First-principles data

| formula | case | functional | remark | decadic logarithm of the 200 °C rate coefficient in s⁻¹ | decadic logarithm of the 300 °C rate coefficient in s⁻¹ | decadic logarithm of the 400 °C rate coefficient in s⁻¹ |
|---|---|---|---|---|---|---|
| N migration at Ru(10-10) (toward the bulk) | N overlayer of areal density 10.1 nm⁻² (7 atoms per cell), most weakly held atom penetrating from its optimal site on the surface to its optimal site no more than 2.15 Å beneath it, remainder left adsorbed | rev-vdW-DF2 + harmonic transition-state theory | not checked against measurements; metastable, as a structure with two adatoms bonded lies lower; the saddle leads to a state with another adatom moved | 3.6 | 5.2 | 6.4 |